Computed values

4H-carborundum, defect pair of a substitutional Mg impurity at the Si site and a substitutional B impurity at the Si site, 4H polytype, charge -2, spin 1/2, on the quasi-cubic site of Si and the quasi-cubic site of Si, about C1 symmetry, nucleus: C with 1 B at 1.78 Å and 3 Si at 1.88 to 1.90 Å, 2.63 Å from the atom with the most spin by r2SCAN on HSE06 geometries (remark: in a test radical the isotropic part was over 25% off the all-electron value) → isotropic HFCC for ¹³C 57.4 MHz, ¹³C anisotropic hyperfine parameter b (A∥ = a + 2b) 8.59 MHz
In-Ga-Zn oxide (amorphous, 2:1:2 metal atomic ratio), In atom (with a share of the trapped electrons; neighbours O at 2.08, 2.15, 2.32, 2.33 and 2.47 Å; nearest metal In at 3.04 Å; 1.84 Å from the defect) at an O vacancy with one H 2.3 Å away (charge -1; as H on metal; the missing O was bonded to 2 In and 1 Zn; the metals nearest to the vacant site are In at 1.6 Å, In at 1.8 Å, Zn at 2.3 Å, Zn at 2.8 Å and Zn at 3.3 Å) by DFT-r2SCAN (remark: a learned potential made the glass; metals trap two of the electrons, and in HSE06 such forms are almost never as stable as charge +1) → s-electron gain inside the atomic sphere vs. the same atom with no defect 0.08